{"compound": "HfPdNiAl", "space_group": "P-6m2", "method": "TM", "volume [Å³ per atom]": 15.3}